DFT results

Compound	Space group	System	Theory	Energy of formation [eV]
Co3C2Se2O10	C2/m	neutral Co-on-Se antisite, 34-atom cell, from the pure elements	DFT (r2SCAN)	1.04